DFT results

At the detailed balance with unit sticking on r2SCAN+rVV10//rev-vdW-DF2 level, CH₃N(CH₃)CH₂CHNCH₃ adsorbate on NiAl(100), Al-terminated (remark: the same calculation in rev-vdW-DF2 missed its lab check on binding energies) shows a log10 of the desorption rate constant in s⁻¹ at 200 °C of -18.5, a log10 of the desorption rate constant in s⁻¹ at 300 °C of -11.7 and a log10 of the desorption rate constant in s⁻¹ at 400 °C of -7.0.
At the r2SCAN level, the (010) surface of hafnia (HfO₂) (Pca2₁) (polar orthorhombic structure, axes b < c < a, 20.1 Å slab, relaxed in the 1×1 cell, cut between atomic planes 0.71 Å apart, with O outermost on both sides, for the O atom 1.81 Å below the outermost atom) shows an atomic displacement along the outward surface normal from the bulk-truncated position of 0.07 Å, a displacement parallel to the surface from the ideal bulk site of 0.07 Å, a Bader charge of -1.37 e and a closest O-Hf contact of 2.166 Å.
At the HSE06 on r2SCAN geometries level, an O atom (bonded to 1 In and 2 Ga; 3.09 Å from the defect) at an O vacancy (charge +2; the missing O was bonded to 2 In, 1 Ga and 1 Zn; nearest metals Zn at 2.0 Å, Ga at 2.5 Å, In at 2.6 Å, In at 2.7 Å and Ga at 2.8 Å) in amorphous phase of In-Ga-Zn-O with 2:1:2 cation stoichiometry (remark: such values missed their lab check; a learned potential made the glass) shows a C_Q(¹⁷O) of 6.36 MHz.
At the optB88-vdW//rev-vdW-DF2 level, the reaction cyclo[C(CHCH2)CHCHCHCH]* → cyclo[C(CCH2)CHCHCHCH]* + H* on Ru/Si-terminated CsCl-type RuSi(110) precovered with 14.4 Si per nm² (simulation cell of 0.97 nm² in the surface plane) (remark: the same calculation in rev-vdW-DF2 missed its lab check on clean surfaces' barriers; the surface itself rearranges; the layer rearranges into a higher form than its reference, and a lower one may exist; the barrier may be too high, as the path starts above the reactants' lowest state) shows an E_a from the adsorbed reactant of 1.72 eV.
According to LAK + Boltzmann transport with a constant relaxation time, CaCu₉Cd₂ (P4/mbm) (r²SCAN geometry) (remark: the same calculation in r2SCAN missed its lab check on Hall coefficients for a constant mean free path) has a low-field ordinary Hall constant at 295 K for a field applied along the a direction (positive if hole-like) of -1.33 ×10⁻¹⁰ m³/C, a normal Hall coefficient at 295 K in a weak magnetic field parallel to c (negative for n-type conduction) of -2.23 ×10⁻¹⁰ m³/C and an orientationally averaged weak-field ordinary Hall coefficient at 295 K of -1.63 ×10⁻¹⁰ m³/C.
According to HISS, the C_Si-Cl_C complex in 4H-silicon carbide (hexagonal (h) C site and quasicubic (k) Si site, spin moment 1 μB (q = +2) and 0 μB (q = +1), metastable at q = +2) (remark: this method missed its lab check) has a (+2/+1) charge transition level above the VBM of 2.41 eV and a (+2/+1) charge transition level below the CBM of 1.27 eV.
According to HSE06 on r2SCAN geometries, an In atom (bonded to 6 O; 2.37 Å from the defect) at interstitial H (charge +1; as a hydroxyl; nearest metals In at 2.4 Å, In at 2.4 Å, Ga at 2.4 Å, Zn at 2.6 Å and Zn at 3.2 Å) in amorphous phase of In-Ga-Zn-O with 3:1:2 cation stoichiometry (remark: such values missed their lab check, which had only other elements; a learned potential made the glass) has a C_Q (e²qQ/h) of ¹¹⁵In of 176 MHz.
According to rev-vdW-DF2, the band of the N-N stretch of NH2 bonded to N (one mode per cell) at the reacting site after the step O-MoCl4* + N2H4 → O-MoCl3(NHNH2)* + HCl (earlier: MoCl5 binds at O-H and loses Cl as HCl) on α-cristobalite SiO₂(101) surface with 4.9 single silanol groups per nm² (lateral cell size 1.6 nm²) (remark: the product may have lower forms) has a ⟨d⟩ of the stretching bonds of 1.344 Å.
According to rev-vdW-DF2, the decomposition of chemisorbed or physisorbed CH₂CN to surface-bound CHCN and H on Al/Ru-terminated RuAl(110) (remark: this method missed its lab check) has an E_a from the adsorbed reactant of 0.86 eV.
According to LDA on r2SCAN+rVV10 geometries, a shorted capacitor of tetragonal (P4mm) PbZr0.5Ti0.5O3 (001) between V(001) electrodes (17 cation planes thick, ending in (Zr,Ti)O2, ordered alloy, bcc V strained to fit the film, abrupt single-domain model) (remark: not checked against measurements; the electrode is strained by up to 5.3%; carriers spilled into the film in r2SCAN+rVV10, so barriers and fields reflect a pinned band edge, not the interface) has an out-of-plane electric field E_z inside the film (negative if antiparallel to P) of -0.7 MV/cm.
At the r2SCAN level, a V_Ca center in fluorite calcium fluoride (μ_tot(q = 0) = 0 μB, μ_tot(q = -1) = 1 μB) (remark: such values missed their lab check) shows an E(q = -1, R_eq of q = 0) − E(q = -1, R_eq of q = -1) of 4.06 eV.
At the HSE06 ΔSCF level, an O atom (bonded to 3 Al at 1.73 to 1.83 Å; 4.3 Å from the defect's centre; 3.1 Å into the amorphous Al2O3 from the interface) at an O vacancy (charge 0; 0.5 Å into the amorphous Al2O3 from the interface) in a stack of amorphous ZrO₂/amorphous Al₂O₃ heterostructure (remark: atoms' shifts narrowly missed their lab check; one small model of the interface; includes this model's interface dipole) shows an oxygen 1s binding energy minus its average over the interior of the amorphous ZrO₂ lacking the defect of 0.58 eV.
According to r2SCAN, interstitial W in amorphous Si₂N₂O (midgap Fermi level) (remark: not checked against measurements; a learned potential made the glass; no lower charge was tried; the guest binds to a flaw of the glass in some cells) has a charge state with the lowest formation energy of 0.00 e.
According to PBEsol, Ga diffusion in bulk fcc Rh (remark: the same calculation in r2SCAN missed its lab check) has a Q (formation + migration) of 3.71 eV.
According to r2SCAN+rVV10//rev-vdW-DF2, the reaction Ru(chd)(CO)3* → Ru(chd)(CO)2* + CO* on Ru(10-15) precovered with 1.2 chd per nm² (1.69 nm² cell, chd: 1,3-cyclohexadiene) (remark: the same calculation in rev-vdW-DF2 missed its lab check on clean surfaces' barriers; an adsorbed state may be short-lived) has an E_a from the adsorbed reactant of 0.02 eV.
At the r2SCAN level, an O atom (bonded to 3 In and 1 Ga; 3.56 Å from the defect) at an O vacancy (charge 0; the missing O was bonded to 1 In, 1 Ga and 1 Zn; nearest metals Zn at 2.1 Å, In at 2.3 Å, Ga at 2.5 Å, Ga at 2.6 Å and Zn at 3.2 Å) in amorphous phase of In-Ga-Zn-O with 3:2:1 cation stoichiometry (remark: such values missed their lab check; a learned potential made the glass) shows a C_Q(¹⁷O) of -2.70 MHz and an electric field gradient asymmetry parameter of 0.46.
According to ωB97M-V/SMD//B3LYP-D4, Si-H scission in SiH₂(CH₃)-H, a cluster model of hydrogen-rich SiC or SiCO, by HF₂⁻ in water (explicit solvation by 3 further H2O, 1 mol dm⁻³ etchant, by an associative mechanism) (remark: this method missed its lab check) has an activation free energy at 25 °C (largest rise from the reactants or any earlier minimum) of 80.1 kJ/mol, a log10(k_Eyring/s⁻¹) per bond at 25 °C with 1 mol/L etchant of -1.2 and a log10 k_Eyring (second order, per bond, k in L mol⁻¹ s⁻¹, dilute limit, 25 °C) of -1.2.
According to r2SCAN on r2SCAN+rVV10 geometries, a surface F atom (bonded to Si, and to Al of the adsorbate; 0.1 Å above the adsorbate-free surface's top heavy atom) beside reacted AlEt3 (split into C4H10AlF (with F from the slab, on F) and C2H5 (on Si)) on dimerized Si(100) (2×1) with a monolayer of F, one on each dimer atom (θ = 0.85 nm⁻²) (remark: other products may be lower) has a Bader effective charge of fluorine in the ground state of -0.90 e and a Q_Bader of F (final state, incl. core-hole charge) of -0.12 e.
According to r2SCAN on r2SCAN+rVV10 geometries, a surface Ta atom (bonded to 10 Ta, and to Ge of the adsorbate; 0.1 Å above the adsorbate-free surface's top heavy atom) beside reacted GeH4 (split into GeH (on Ta) and 3 × H (on Ta)) on clean (110) surface of tantalum (θ = 0.81 nm⁻²) (remark: other products may be lower) has a Bader effective charge of tantalum in the ground state of 0.11 e and a Q_Bader of Ta (final state, incl. core-hole charge) of -0.61 e.
At the r2SCAN+rVV10 level, the band of the symmetric In-O stretch of OH bonded to three In (mixed with the In-O stretch of OH bonded to Hf and In; one mode per cell) at the reacting site after the step O-H* + HfCl4 → O-HfCl3* + HCl on hydroxylated bixbyite In2O3(111), with 3.4 bridging OH per nm² (1.8 nm² cell) (remark: not checked against measurements; the product may have lower forms; less sure, as it couples to atoms that were held) shows an I_IR per cell (E ⊥ surface) of 16 km/mol.
At the r2SCAN+rVV10 level, a free-standing (100) slab of antipolar orthorhombic (Pbca) Hf₀.₅Zr₀.₅O₂ with 6 cation layers (indices defined for lattice constants 10.0, 5.2, 5.1 Å, hafnium and zirconium occupying alternate planes, double-sided adsorption with 2 HF per side in a 27 Å² cell) (remark: not checked against measurements) shows a bond length averaged over surface fluorine atoms attached to 1 cation of 1.93 Å, an average Bader charge q(F) at surface sites with 1 nearest-neighbour cation of -0.71 e, an average surface M–O_4c bond length of 2.17 Å, a mean Bader charge of 4-coordinate oxygen at the surface of -1.34 e, an average metal–OH bond length of surface μ_2-OH of 2.15 Å and a mean Bader charge q_B of surface OH species shared by 2 metal centres of -0.66 e.
According to rev-vdW-DF2, P at a subsurface interstitial site of FM Ni(100) (1.8 P nm⁻², minimum-energy site for 2.15 Å ≤ depth ≤ 4.3 Å) has a P z-coordinate relative to the top atoms of the clean slab (positive towards vacuum) of -3.62 Å, a P–Ni NN distance of 2.00 Å, a net Bader charge of P of 0.11 e and a Δm_tot of the slab of -2.9 Bohr magnetons.
According to DD-r2SCAN, an Au_Zr center in monoclinic zirconium dioxide (P2₁/c) (N↑ − N↓ equivalent to 1 μB at q = +2 and 0 μB at q = +1, higher-lying local minimum at q = +1) (remark: from an extrapolated curve; such values missed their lab check) has an E(q = +2, R_eq of q = +1) − E(q = +2, R_eq of q = +2) of 1.13 eV and a HR factor, q = +2, starting at the q = +1 geometry of 28.
According to HSE06, a Bi_La center in hexagonal lanthana (μ_tot(q = -1) = 1 μB, μ_tot(q = -2) = 0 μB) (remark: one charge is never the lowest (negative U); the same atoms are lower as another defect) has a (-1/-2) charge transition level above the VBM of 3.69 eV and a (-1/-2) charge transition level below the CBM of 1.55 eV.
At the rev-vdW-DF2 level, AlH(Me-amd) adsorbed on Al/Cu-terminated η2-CuAl(001) (axes b < c < a) (Me-amd: N,N'-dimethylacetamidinate) shows a q_ads (Bader) of -1.01 e, a work-function difference between the surface with and without the adsorbate, one adsorbate per 1.23 nm² of -0.29 eV and a largest harmonic frequency of the adsorbed species of 3008 cm^-1.
According to r2SCAN+rVV10, the short-circuited NiSi₂(111)/wz-Ga₀.₆₇Sc₀.₃₃N(0001)/NiSi₂(111) heterostructure with each electrode terminated by its Si plane (8 cation planes thick, ordered alloy with zigzag chains of the rarer cation, fluorite-type NiSi2 strained to fit the film, abrupt single-domain model, at the interface that the polarization points toward) (remark: not checked against measurements) has a distance between the film's outermost cation plane and the first electrode plane of 2.36 Å, a rumpling of the electrode's first atomic plane of 0.14 Å, a Bader charge per unit area of the electrode half nearer the interface of -2.17 e/nm², a ⟨q_Bader⟩ of the film's outermost N atoms of -1.64 e and a maximum N–cation rumpling at the film's termination (positive for N outward) of -0.59 Å.
According to rev-vdW-DF2, an ordered monolayer of the thiol C2H6S (R-SH → RS* + H*, R = ethyl, H* on a surface anion) on bare AlN(10-10) surface (2-molecule cell, 4.32 molecules/nm²) (remark: this kind of calculation missed its lab check) has a height of the monolayer's topmost atom above that of the uncoated surface, excluding hydrogen atoms of 3.9 Å.
According to HSE06, a Rh_Al center in CuAu-I Ga₀.₅Al₀.₅As (ordered alloy) (remark: a charge may not be stable) has a highest stable charge state of 2 e and a lowest charge state that is stable of -2 e.
According to HSE06 on r2SCAN geometries, an O atom (neighbours Zn at 1.97 Å (which has 5 O), In at 2.20 Å (6 O), In at 2.27 Å (4 O), In at 2.28 Å (5 O); 3.11 Å from the defect) at an O vacancy holding one H (charge 0; as H on metal; the missing O was bonded to 2 In and 2 Zn; nearest metals Zn at 1.9 Å, In at 2.0 Å, In at 2.0 Å, Zn at 2.3 Å and Zn at 3.1 Å) in amorphous phase of In-Ga-Zn-O with 5:1:6 cation stoichiometry (remark: not checked against measurements; a learned potential made the glass; it may ionize in a larger cell; this form is never the stable one in HSE06) has a ¹⁷O a_iso of -79.0 MHz, a principal ¹⁷O HFCC (smallest in magnitude) of -61.0 MHz, a ¹⁷O hyperfine principal value (intermediate in magnitude) of -62.0 MHz and a ¹⁷O hyperfine principal value (largest in magnitude) of -115 MHz.
According to r2SCAN, an O atom (bonded to 3 Ga; 1.81 Å from the defect) at interstitial H (charge +1; as a hydroxyl; nearest metals Ga at 2.4 Å, Ga at 2.5 Å, Ga at 2.8 Å, Ga at 3.0 Å and Ga at 3.1 Å) in Ga₂O₃ (amorphous) (remark: such values missed their lab check; a learned potential made the glass; includes a lasting rearrangement of the glass) has a C_Q(¹⁷O) of -4.46 MHz and an electric field gradient asymmetry parameter of 0.89.
At the r2SCAN level, a Zn atom (bonded to 4 O; 2.73 Å from the defect) at interstitial H (charge -1; as a hydroxyl; nearest metals Ga at 2.4 Å, Zn at 2.5 Å, Zn at 2.7 Å, Ga at 3.2 Å and Ga at 3.2 Å) in amorphous GaZnO_x (Ga/Zn = 2/1) (remark: such values missed their lab check; a learned potential made the glass; metals trap two of the electrons) shows a ⁶⁷Zn C_Q of 7.6 MHz and an electric field gradient asymmetry parameter of 0.35.
According to HSE06, an O vacancy near the interface of orthorhombic HfO₂(100) on amorphous SiO₂ (0.7 Å deep in the o-phase HfO₂, relative to interface 1) (remark: one site in one model; the defect moves or rebonds away from this site; this method missed its lab check) has a CTL (+2/0) relative to the o-HfO₂ VBM of 5.26 eV.